NiCu2Al in F-43m, no. 216
functional: SevenNet-0 (machine-learned potential)
volume: 12 Å3/atom